Y3Ag4 (I4/mmm, no. 139) was studied in r2SCAN, where its largest local spin moment inside an integration sphere equals 0.26 μB.

Within r²SCAN+U, CuMn2V3(PO4)6 (P1, no. 1) is found to have a second-order elastic constant C11 of 196 GPa, a second-order elastic constant C12 of 117 GPa, a second-order elastic constant C13 of 86.3 GPa, a second-order elastic constant C22 of 178 GPa, a second-order elastic constant C23 of 99.2 GPa and a second-order elastic constant C33 of 201 GPa.

Within r2SCAN, Cr5S8 (C2/m, no. 12) is found to have a worst-axis resistivity scaling figure of merit ρ0 × λ of 171 ×10⁻¹⁶ Ω m² and a spin polarisation of the current of 100 %.

CeIr2Sn2 (P4/nmm, no. 129) was studied in r2SCAN, where its theoretical band gap in the presence of spin-orbit coupling equals 0.00 eV.